{"formula": "gallium zinc oxide (amorphous, 2 Ga per 1 Zn)", "case": "Ga atom (neighbours O at 1.84, 1.86 and 1.86 Å; H at 1.66 Å; nearest metal Zn at 2.73 Å; 1.66 Å from the defect) at an O vacancy holding one H (charge +1; as H on metal; the missing O was bonded to 3 Ga; nearest metals Ga at 1.8 Å, Ga at 1.9 Å, Ga at 2.9 Å, Ga at 3.5 Å and Zn at 3.5 Å)", "xc": "r²SCAN ΔSCF", "remark": "not checked against measurements; a learned potential made the glass; without the cell's charged background, about 0.2 eV higher per unit of positive charge", "Ga 2p binding energy relative to the average for gallium in the defect-free film [eV]": 0.25}
{"formula": "amorphous In-Ga-Zn-O (In:Ga:Zn = 1:2:1)", "case": "Ga atom (neighbours O at 1.83, 1.84 and 1.85 Å; H at 1.65 Å; nearest metal Zn at 3.05 Å; 1.65 Å from the defect) at an O vacancy holding one H (charge -1; as H on metal; the missing O was bonded to 1 In and 2 Ga; nearest metals Ga at 1.9 Å, Ga at 1.9 Å, Zn at 3.0 Å, Ga at 3.1 Å and Ga at 3.2 Å)", "xc": "HSE06 ΔSCF on r²SCAN geometries", "remark": "not checked against measurements; a learned potential made the glass; it may ionize in a larger cell; metals trap two of the electrons, and in HSE06 such forms are almost never as stable as charge +1; includes a lasting rearrangement of the glass; without the cell's charged background, about 0.2 eV higher per unit of positive charge", "Ga 2p binding energy relative to the average for gallium in the defect-free film [eV]": -0.22}
{"formula": "SiO2/GaN stack with interfaces on the polar GaN faces", "case": "Ga atom (bonded to 3 N at 1.92 to 1.94 Å and 1 O at 2.01 Å; bonded to the added O; 0.8 Å into the GaN from the interface at the Ga face (0001) of GaN) at a Ga dangling bond (backed by three N) with added OH (charge 0; 0.4 Å into the amorphous SiO2 from the interface at the Ga face (0001) of GaN) in a stack", "xc": "r²SCAN ΔSCF on HSE06 geometries", "remark": "atoms' shifts narrowly missed their lab check; one small model of the interface", "Ga 2p core-level shift relative to the mean binding energy inside defect-free GaN [eV]": 0.46}
{"formula": "amorphous In-Ga-Zn oxide (In:Ga:Zn = 3:1:2)", "case": "Ga atom (neighbours O at 1.80, 1.89 and 1.90 Å; H at 1.60 Å; nearest metal Zn at 3.05 Å; 1.6 Å from the defect) at an O vacancy holding one H (charge -1; as H on metal; the missing O was bonded to 3 In and 1 Ga; nearest metals In at 2.0 Å, Ga at 2.1 Å, In at 2.2 Å, In at 2.2 Å and Zn at 3.3 Å)", "xc": "HSE06 ΔSCF on r²SCAN geometries", "remark": "not checked against measurements; a learned potential made the glass; it may ionize in a larger cell; metals trap two of the electrons, and in HSE06 such forms are almost never as stable as charge +1; without the cell's charged background, about 0.2 eV higher per unit of positive charge", "Ga 2p binding energy relative to the average for gallium in the defect-free film [eV]": -0.20}
{"formula": "amorphous In-Ga-Zn-O (In:Ga:Zn = 1:4:1)", "case": "Ga atom (neighbours O at 1.83, 1.90, 1.94, 1.99 and 2.05 Å; nearest metal Ga at 2.89 Å; 2.41 Å from the defect) at interstitial H (charge +1; as a hydroxyl; nearest metals Ga at 2.4 Å, Ga at 2.4 Å, Ga at 2.8 Å, Zn at 3.0 Å and Ga at 3.1 Å)", "xc": "LAK ΔSCF on r²SCAN geometries", "remark": "not checked against measurements; a learned potential made the glass; without the cell's charged background, about 0.2 eV higher per unit of positive charge", "Ga 2p binding energy relative to the average for gallium in the defect-free film [eV]": 0.21}
{"formula": "zinc-blende gallium arsenide", "sg": "F-43m", "case": "selenium substituting for arsenic, charge +1, atom: Ga with 3 As at 2.43 Å and 1 Se at 2.56 Å, 2.6 Å from the defect", "xc": "r²SCAN ΔSCF", "remark": "such values missed their lab check, which had only other elements; one k-point can split like atoms by about 0.3 eV", "Ga 2p core-level shift relative to the perfect crystal [eV]": 0.57, "Ga 2p initial-state CLS vs. defect-free bulk [eV]": 0.52, "screening contribution to the Ga 2p binding-energy shift with respect to the pristine crystal [eV]": 0.05}
{"formula": "indium gallium oxide (amorphous, 2 In per 1 Ga)", "case": "Ga atom (neighbours O at 1.83, 1.86, 2.08 and 2.11 Å; H at 1.54 Å; nearest metal In at 3.20 Å; 1.54 Å from the defect) at an O vacancy holding two H (charge 0; as two H on metals; the missing O was bonded to 1 In and 2 Ga; nearest metals Ga at 1.9 Å, Ga at 2.0 Å, In at 2.5 Å, In at 3.1 Å and In at 3.3 Å)", "xc": "HSE06 ΔSCF on r²SCAN geometries", "remark": "not checked against measurements; a learned potential made the glass", "Ga 2p binding energy relative to the average for gallium in the defect-free film [eV]": -0.42}
{"formula": "Ga2O3 (amorphous)", "case": "Ga atom (with a share of the trapped electrons; neighbours O at 1.88, 1.89 and 1.95 Å; nearest metal Ga at 2.41 Å; 2.83 Å from the defect) at interstitial H (charge -1; as a hydroxyl; nearest metals Ga at 2.4 Å, Ga at 2.6 Å, Ga at 2.8 Å, Ga at 2.8 Å and Ga at 2.9 Å)", "xc": "r²SCAN ΔSCF", "remark": "not checked against measurements; a learned potential made the glass; metals trap two of the electrons; without the cell's charged background, about 0.2 eV higher per unit of positive charge", "Ga 2p binding energy relative to the average for gallium in the defect-free film [eV]": -0.24}
{"formula": "amorphous In-Ga-Zn oxide (In:Ga:Zn = 2:3:1)", "case": "Ga atom (neighbours O at 1.84, 1.89 and 1.90 Å; H at 1.62 Å; nearest metal Ga at 3.01 Å; 1.62 Å from the defect) at an O vacancy holding two H (charge +2; as one H on metal and a hydroxyl; the missing O was bonded to 1 In, 2 Ga and 1 Zn; nearest metals Ga at 1.8 Å, Ga at 2.3 Å, In at 2.4 Å, Zn at 2.8 Å and Ga at 3.4 Å)", "xc": "LAK ΔSCF on r²SCAN geometries", "remark": "not checked against measurements; a learned potential made the glass; without the cell's charged background, about 0.2 eV higher per unit of positive charge", "Ga 2p binding energy relative to the average for gallium in the defect-free film [eV]": -0.01}
{"formula": "4H-SiC", "sg": "P63mc", "case": "Ga on Si's site next to interstitial C, 4H polytype, charge +1, on the Si site with 4 C at 1.89 to 1.90 Å and the C site with 4 Si at 1.89 Å, atom: Ga with 5 C at 1.95 to 2.47 Å, part of the defect", "xc": "PBEsol ΔSCF on r²SCAN geometries", "remark": "such values missed their lab check, which had only other elements", "ΔEB(Ga 2p) relative to Ga_Si (q = -1) [eV]": 1.45}
{"formula": "amorphous Ga-Zn oxide (Ga:Zn = 5:1)", "case": "Ga atom (neighbours O at 1.79, 1.81, 1.84 and 1.88 Å; nearest metal Ga at 2.71 Å), defect-free, quenched sample 8", "xc": "r²SCAN ΔSCF", "remark": "not checked against measurements; a learned potential made the glass", "Ga 2p binding energy relative to the average for gallium in the defect-free film [eV]": -0.38}
{"formula": "amorphous In-Ga-Zn-O (In:Ga:Zn = 2:1:2)", "case": "metal with a share of the trapped electrons at an O vacancy (charge 0)", "xc": "HSE06 ΔSCF on r²SCAN geometries", "remark": "not checked against measurements; a learned potential made the glass; some sites may ionize in a larger cell; some sites include a lasting rearrangement of the glass", "Ga 2p binding energy minus its mean value in the defect-free film (averaged over 16 Ga sites) [eV]": -0.33, "minimum Ga 2p core-level shift (CLS) across 16 Ga sites, referenced to the mean Ga binding energy in the defect-free film [eV]": -1.00, "Ga 2p chemical shift with respect to the average Ga 2p binding energy in the defect-free film, highest of 16 sites where that atom is gallium [eV]": 0.14, "Ga 2p XPS BE shift variability between sites where the probed atom is Ga (1 SD, n = 16) [eV]": 0.30, "ΔEB(Ga 2p) relative to the Ga average in the defect-free film (mean of the 13 sites coordinated to 3 O) [eV]": -0.37}
{"formula": "amorphous In-Ga-Zn-O (In:Ga:Zn = 3:1:1)", "case": "metal atom (of those within 4 Å) whose 1s level changes most at interstitial H (charge +1)", "xc": "r²SCAN ΔSCF", "remark": "not checked against measurements; a learned potential made the glass; without the cell's charged background, about 0.2 eV higher per unit of positive charge", "Ga 2p binding energy minus its mean value in the defect-free film (averaged over 4 Ga sites) [eV]": 0.15, "minimum Ga 2p core-level shift (CLS) across 4 Ga sites, referenced to the mean Ga binding energy in the defect-free film [eV]": 0.00, "Ga 2p chemical shift with respect to the average Ga 2p binding energy in the defect-free film, highest of 4 sites where that atom is gallium [eV]": 0.28}
{"formula": "amorphous In-Ga-Zn oxide (In:Ga:Zn = 1:1:2)", "case": "Ga atom (with a share of the trapped electrons; neighbours O at 1.87, 1.89 and 1.94 Å; nearest metal Zn at 2.34 Å; 2.52 Å from the defect) at interstitial H (charge -1; as a hydroxyl; nearest metals Ga at 2.3 Å, Zn at 2.5 Å, Ga at 2.5 Å, Ga at 2.8 Å and Zn at 3.0 Å)", "xc": "HSE06 ΔSCF on r²SCAN geometries", "remark": "not checked against measurements; a learned potential made the glass; metals trap two of the electrons, and in HSE06 such forms are almost never as stable as charge +1; includes a lasting rearrangement of the glass; without the cell's charged background, about 0.2 eV higher per unit of positive charge", "Ga 2p binding energy relative to the average for gallium in the defect-free film [eV]": -0.81}
{"formula": "Al2O3 on gallium-terminated (001) GaAs", "case": "Ga atom (bonded to 1 O at 1.82 Å and 2 As at 2.37 to 2.38 Å; 0.0 Å from the defect's centre; 0.9 Å into the GaAs from the interface) at a Ga dangling bond (backed by two As and one O) (charge +1; 0.9 Å into the GaAs from the interface) in a stack", "xc": "r²SCAN ΔSCF on HSE06 geometries", "remark": "atoms' shifts narrowly missed their lab check; one small model of the interface", "Ga 2p core-level shift relative to the mean binding energy inside defect-free GaAs [eV]": 1.00}
{"formula": "non-crystalline Al2O3 layer over a non-crystalline In3GaZn2O8 underlayer", "case": "Ga atom (bonded to 3 O at 1.89 to 1.92 Å and 1 In at 2.71 Å; 1.8 Å from the defect's centre; 1.2 Å into the amorphous In3GaZn2O8 from the interface) at an O vacancy (charge 0; 1.1 Å into the amorphous In3GaZn2O8 from the interface) in a stack", "xc": "HSE06 ΔSCF", "remark": "atoms' shifts narrowly missed their lab check; one small model of the interface; includes a wider rearrangement of the stack; atoms move off their sites", "Ga 2p chemical shift from the average binding energy in the bulk-like region of the amorphous In3GaZn2O8 in the absence of the defect [eV]": -0.33}
{"formula": "amorphous In-Ga-Zn oxide (In:Ga:Zn = 10:1:1)", "case": "Ga atom (neighbours O at 1.83, 1.84 and 1.85 Å; H at 1.68 Å; nearest metal In at 2.89 Å; 1.68 Å from the defect) at an O vacancy holding two H (charge +2; as one H on metal and a hydroxyl; the missing O was bonded to 2 In and 1 Ga; nearest metals Ga at 1.8 Å, In at 2.0 Å, In at 2.3 Å, In at 3.2 Å and In at 3.5 Å)", "xc": "r²SCAN ΔSCF", "remark": "not checked against measurements; a learned potential made the glass; without the cell's charged background, about 0.2 eV higher per unit of positive charge", "Ga 2p binding energy relative to the average for gallium in the defect-free film [eV]": 0.52}
{"formula": "amorphous In-Ga-Zn-O (In:Ga:Zn = 3:2:1)", "case": "Ga atom (with a share of the trapped electrons; neighbours O at 1.89, 1.93 and 1.93 Å; nearest metal Zn at 2.51 Å; 1.71 Å from the defect) at an O vacancy (charge 0; the missing O was bonded to 1 Ga and 3 Zn; nearest metals Zn at 1.6 Å, Ga at 1.7 Å, Zn at 2.3 Å, Zn at 2.5 Å and In at 3.2 Å)", "xc": "HSE06 ΔSCF on r²SCAN geometries", "remark": "not checked against measurements; a learned potential made the glass", "Ga 2p binding energy relative to the average for gallium in the defect-free film [eV]": -0.82}
{"formula": "wurtzite GaN", "sg": "P63mc", "case": "In on Ga's site next to interstitial H, charge +1, atom: Ga with 4 N at 1.91 to 2.04 Å, 2.1 Å from the defect", "xc": "r²SCAN ΔSCF", "remark": "such values missed their lab check, which had only other elements", "Ga 2p core-level shift relative to the perfect crystal [eV]": 0.75, "Ga 2p initial-state CLS vs. defect-free bulk [eV]": 0.77, "screening contribution to the Ga 2p binding-energy shift with respect to the pristine crystal [eV]": -0.02}
{"formula": "amorphous In-Ga-Zn-O (In:Ga:Zn = 1:3:2)", "case": "Ga atom (neighbours O at 1.85, 1.85, 1.85 and 1.87 Å; nearest metal Zn at 3.10 Å; 3.13 Å from the defect) at interstitial H (charge +1; as a hydroxyl; nearest metals Ga at 2.4 Å, Zn at 2.6 Å, In at 3.0 Å, Ga at 3.1 Å and Zn at 3.3 Å)", "xc": "HSE06 ΔSCF on r²SCAN geometries", "remark": "not checked against measurements; a learned potential made the glass; without the cell's charged background, about 0.2 eV higher per unit of positive charge", "Ga 2p binding energy relative to the average for gallium in the defect-free film [eV]": 0.40}
{"formula": "amorphous In-Ga-Zn oxide (In:Ga:Zn = 1:3:6)", "case": "Ga atom (neighbours O at 1.83, 1.83, 1.85 and 1.93 Å; nearest metal Ga at 3.01 Å; 2.48 Å from the defect) at interstitial H (charge +1; as a hydroxyl; nearest metals Ga at 2.4 Å, Ga at 2.5 Å, Zn at 2.8 Å, In at 3.4 Å and Zn at 3.5 Å)", "xc": "r²SCAN ΔSCF", "remark": "not checked against measurements; a learned potential made the glass; without the cell's charged background, about 0.2 eV higher per unit of positive charge", "Ga 2p binding energy relative to the average for gallium in the defect-free film [eV]": 0.42}
{"formula": "indium gallium oxide (amorphous, 1 In per 1 Ga)", "case": "Ga atom (neighbours O at 1.79, 1.83, 1.85 and 1.89 Å; nearest metal In at 2.87 Å), quenched, defect-free, sample ID 5", "xc": "HSE06 ΔSCF on r²SCAN geometries", "remark": "not checked against measurements; a learned potential made the glass", "Ga 2p binding energy relative to the average for gallium in the defect-free film [eV]": -0.37}
{"formula": "amorphous SiO2 on amorphous InGaZnO4", "case": "Ga atom (bonded to 3 O at 1.80 to 1.83 Å and 1 F at 1.91 Å; bonded to the added F; 5.8 Å into the amorphous InGaZnO4 from the interface) at an O vacancy with added F (charge +1; 6.4 Å into the amorphous InGaZnO4 from the interface) in a stack", "xc": "r²SCAN ΔSCF on HSE06 geometries", "remark": "atoms' shifts narrowly missed their lab check; one small model of the interface", "Ga 2p chemical shift from the average binding energy in the bulk-like region of the amorphous InGaZnO4 in the absence of the defect [eV]": 0.59}
{"formula": "indium gallium oxide (amorphous, 1 In per 5 Ga)", "case": "Ga atom (neighbours O at 1.90, 1.91, 1.92, 1.93 and 1.96 Å; nearest metal Ga at 2.89 Å), quenched, defect-free, sample ID 8", "xc": "LAK ΔSCF on r²SCAN geometries", "remark": "not checked against measurements; a learned potential made the glass", "Ga 2p binding energy relative to the average for gallium in the defect-free film [eV]": -0.25}